Simulation summary

When face-centered cubic Rh (-1% [110] uniaxial strain) is calculated with GFN1-xTB (tight binding), the strain energy per atom is 0.892 meV atom⁻¹ and the uniaxial stress σ (positive in tension) is -2.413 GPa. When the Cr-Ni compound Cr₃Ni [Pm3̄n] (under biaxial strain of +0.5% in the (001) plane) is calculated with MEAM (force field), the strain energy per atom is 0.929 meV atom⁻¹ and the mean in-plane normal stress in the tension-positive convention is 2.429 GPa. We ran SevenNet-0 (machine-learned potential) on the Mn-Ni compound MnNi₁₀ [C2/m] (ε = +3.6% along [010], all other strain components zero) and found that its strain energy per atom is 9.979 meV atom⁻¹ and its uniaxial stress σ (positive in tension) is 7.969 GPa. We ran DFT (PBEsol) on CrWN2 [Cm] (-2.25% biaxial strain in the (001) plane, other dimensions held) (remark: doubtful) and found that its strain energy per atom is 23.34 meV atom⁻¹. When the Ag-Ga compound Ag₇Ga₂ [P3̄m1] (+2% [0001] uniaxial strain) is calculated with r2SCAN meta-GGA (remark: doubtful), the strain energy per atom is 1.917 meV atom⁻¹. We ran r2SCAN meta-GGA on the Cs-In compound CsIn₃ [I4̄m2] (ε = -1.5% along [001], all other strain components zero) and found that its strain energy per atom is 1.589 meV atom⁻¹ and its uniaxial stress σ (positive in tension) is -0.915 GPa. When vanadium titanium carbide (VTi₅C₆) [C2/m] (under biaxial strain of +1.5% in the (100) plane) is calculated with GFN1-xTB (tight binding), the strain energy per atom is 6.109 meV atom⁻¹ and the mean in-plane normal stress in the tension-positive convention is 6.569 GPa. We ran DFT-LDA on the Mg-Pd-Cu compound MgPd₃Cu₂ [P3̄m1] (under biaxial strain of +4.5% in the (101̄0) plane) and found that its strain energy per atom is 36.49 meV atom⁻¹ and its mean in-plane normal stress in the tension-positive convention is 9.345 GPa. We ran GFN1-xTB (tight binding) on cobalt nickel silicide (CoNiSi₂) [Pmc2₁] (under biaxial strain of -1% in the (001) plane) and found that its strain energy per atom is 1.267 meV atom⁻¹ and its mean in-plane normal stress in the tension-positive convention is -1.565 GPa. We ran PET-OMAD-S (machine-learned potential) on TaSiGe [P3₁12] (-1.6% [0001] uniaxial strain) and found that its strain energy per atom is 3.982 meV atom⁻¹ and its uniaxial stress σ (positive in tension) is -5.361 GPa. When infinite-layer CaCuO₂ (shear strain of +5.4% between the [001] and [100] directions) is calculated with MACE-MPA-0 (machine-learned potential), the strain energy per atom is 4.491 meV atom⁻¹ and the shear component of the stress tensor is 2.198 GPa. When the Co-Cu-Al compound Co₂Cu₄Al [C2/m] (under biaxial strain of -1% in the (001) plane) is calculated with PET-OMat-S (machine-learned potential), the strain energy per atom is 1.791 meV atom⁻¹ and the mean in-plane normal stress in the tension-positive convention is -2.408 GPa.